Simulation summary

1. tetrafluorobenzene (C₆H₂F₄) in P2₁/c, No. 14: BSE on r²SCAN X-ray linear dichroism (XLD) at the carbon K edge 12.90 Mb, Bethe-Salpeter exciton binding energy Eb of the first C 1s absorption peak 4.6 eV
2. potassium magnesium carbonate (K₂Mg(CO₃)₂) in R3̄m, No. 166: BSE on r²SCAN X-ray linear dichroism (XLD) at the carbon K edge 26.00 Mb, Bethe-Salpeter exciton binding energy Eb of the first C 1s absorption peak 6.0 eV
3. potassium trifluoromethoxide (KCOF₃) in P2₁/c, No. 14: BSE on r²SCAN X-ray linear dichroism (XLD) at the carbon K edge 24.50 Mb, Bethe-Salpeter exciton binding energy Eb of the first C 1s absorption peak 4.9 eV
4. zinc cyanamide (ZnCN₂) in I4̄2d, No. 122: BSE on r²SCAN X-ray linear dichroism (XLD) at the carbon K edge 16.00 Mb, Bethe-Salpeter exciton binding energy Eb of the first C 1s absorption peak 3.0 eV